Ru [P6_3/mmc], cleavage along a (0001) plane doped with Pt at Ru sites, 1 Pt per 4 primitive in-plane unit cells (planar density 3.95 × 10¹⁴ cm⁻²), electrically neutral cell, fracture plane between layers initially 2.13 Å apart; PBEsol on rescaled r2SCAN geometries (remark: not checked against measurements); relaxed work of separation W_sep (both surfaces combined): 5.61 J/m2